{"compound": "aqueous-phase ligand exchange between [AuI(H2O)] and I⁻ yielding [AuI2]⁻ + H2O", "method": "r2SCAN-D4/SMD//B3LYP-D4 with 12 explicit outer waters", "remark": "the same calculation in ωB97M-V/SMD missed its lab check; the method's mean absolute error on like measurements is 1.9 log units", "log10 of the binding constant at 25 °C": 9.8}
{"compound": "single Ag atom on freestanding pristine monolayer 1T-HfS2", "system": "adatom binding site, substrate supercell of 48 atoms", "method": "r2SCAN+rVV10", "remark": "the spin state depends on the k-mesh", "highest filled level relative to the vacuum (on the atom's side) [eV]": -4.69, "lowest empty level relative to the vacuum (on the atom's side) [eV]": -4.62}
{"compound": "neutral Sr atom interacting with a neutral I atom in vacuum", "system": "lowest electronic state found, relative to the separated-atom limit", "method": "scalar-relativistic MP2", "remark": "not checked against measurements", "interaction energy (0.4 Å apart) [eV]": 5502.8, "interaction energy (0.45 Å apart) [eV]": 3923.9, "interaction energy (0.5 Å apart) [eV]": 2905.8, "interaction energy (0.6 Å apart) [eV]": 1696.2, "interaction energy (0.7 Å apart) [eV]": 1015.1, "interaction energy (0.8 Å apart) [eV]": 616.6}
{"compound": "reaction Si(CH3)(N(CH3)2)* → N(CH3)2* + SiCH3* on Mo(110)", "method": "RPBE//rev-vdW-DF2", "remark": "not checked against measurements", "reaction energy (each species adsorbed separately) [eV]": -0.56}
{"compound": "monoclinic hafnium dioxide", "system": "cobalt interstitial (Co_i), charge +1, spin 1, about Ci symmetry, nucleus: O with 1 Co at 2.00 Å and 3 Hf at 2.09 to 2.17 Å, 2.0 Å from the atom with the most spin, mean of 2 alike", "method": "DD-PBE0 on HSE06 geometries", "isotropic ¹⁷O hyperfine coupling a [MHz]": -13.1, "axial ¹⁷O hyperfine coupling b (A∥ = a + 2b) [MHz]": -3.13, "quadrupole coupling eQVzz/h of ¹⁷O [MHz]": -1.74, "net spin on the atom (in its Voronoi cell) [electrons]": 0.031}
{"compound": "c-elemental silicon", "system": "platinum–hydrogen defect pair (Pt_Si–H_i), charge 0, spin 1/2, about Cs symmetry, nucleus: Si with 4 Si at 2.36 to 2.38 Å, 3.89 Å from the atom with the most spin, mean of 2 alike", "method": "DD-PBE0 on HSE06 geometries", "remark": "the isotropic part lacks core polarization", "isotropic ²⁹Si hyperfine coupling a [MHz]": -14.1, "axial ²⁹Si hyperfine coupling b (A∥ = a + 2b) [MHz]": -2.80}
{"compound": "gaseous GaMe2F", "system": "name: fluorodimethylgallium", "method": "PBE0-D3(BJ)//ωB97X-D3(BJ)", "remark": "not checked against measurements", "adiabatic ionization energy [eV]": 9.45, "adiabatic electron affinity [eV]": 0.21, "anion vertical detachment energy [eV]": 1.16}
{"compound": "amorphous mixed oxide of indium, gallium and zinc in the atomic proportions 1:2:1", "system": "O atom (bonded to 1 In and 2 Ga; 3.46 Å from the defect) at an O vacancy holding two H (charge +2; as one H on metal and a hydroxyl; the missing O was bonded to 1 Ga and 3 Zn; nearest metals Zn at 1.8 Å, Zn at 1.9 Å, Zn at 2.1 Å, Ga at 2.4 Å and In at 3.4 Å)", "method": "HSE06 on r2SCAN geometries", "remark": "such values missed their lab check; a learned potential made the glass", "quadrupole coupling C_Q of ¹⁷O [MHz]": 3.58}
{"compound": "rutile TiO2 with 1 Ti replaced by Ge in a supercell of 8 formula units", "system": "single-domain C2/m phase at 0 K, (110) thin film with -2% in-plane biaxial strain, axes as in undistorted rutile, a ≤ b, strain held fixed", "method": "LDA", "remark": "the same calculation in r2SCAN+rVV10 missed its lab check; for one orientation of the dopants; undoped rutile TiO2 comes out much too soft", "lowest principal static permittivity": 43.9, "middle principal static permittivity": 60.9, "highest principal static permittivity": 71.8}
{"compound": "first intermediate in the aqueous cleavage of the Si-Si bond of SiH2-SiH2 in the ring SiH2(SiH2)5 (a cluster model of amorphous silicon) by OH⁻", "system": "3 further explicit waters, etchant at 1 mol/L, associative path; at this point: adduct", "method": "B3LYP-D4/C-PCM", "Si-Si distance (bond to the leaving group) [Å]": 2.588, "Si-O distance (new bond) [Å]": 1.836, "angle between the new bond and the bond to the leaving group [degrees]": 177}
{"compound": "gaseous Hf(MeCp)Me(OMe)", "system": "name: methoxo(methyl)(methylcyclopentadienyl)hafnium", "method": "PBE0-D3(BJ)//ωB97X-D3(BJ)", "remark": "not checked against measurements; more diffuse functions might bind the anion more", "adiabatic electron affinity [eV]": 0.13, "anion vertical detachment energy [eV]": 0.15}
{"compound": "Li adatom on suspended single-layer 1H-MoS2 with a single Nb_Mo substitution", "system": "in its adsorbed configuration", "method": "r2SCAN+rVV10", "Bader charge of Li [e]": 0.91, "Hirshfeld moment of Li [μB]": 0.00, "net spin moment [μB]": 0, "shortest Li-S distance [Å]": 2.39, "shortest Li-Nb distance [Å]": 3.04}